- perovskite SrRhO3 (space group No. 62): r²SCAN heat of formation -1.84 eV per atom
- TiTaN3 (space group Ibca): r2SCANh average volume per atom 11.0 Å³ per atom
- InAlO (space group No. 6): r²SCAN average volume per atom 16.2 Å³ per atom
- Rb2CuFeCl6 (space group No. 225): r2SCAN+U+rVV10 magnetic moment per atom 0.00 μB/atom
- K2O (space group No. 136): DD-RSH-CAM computed bandgap 3.67 eV
- Cd3Cr9TeS15 (space group No. 6): r²SCAN mass density 4.28 g cm⁻³, energy relative to the most stable decomposition products 35 meV atom⁻¹, E_coh 3.85 eV per atom
- RbKS2 (space group No. 189): GW (G₀W₀@HSE06) computed bandgap 4.26 eV
- FeIn2Se3S (space group R-3m): r2SCAN+rVV10 magnetic moment per atom 0.00 μB/atom